## Si: silicon with 2 Cu and 1 Si added, structure feed73
PBEsol results
energy from the start: 0.58 eV